Calculated properties

W2Mo2S2Te5Se in Pm, monoclinic was studied in HSE06 hybrid DFT (remark: doubtful: it includes the strain energy of another functional's geometry), where its energy of mixing from WMoSSe3 and WMoSTe3 in the Pmn21 structure equals -4.863 meV/atom.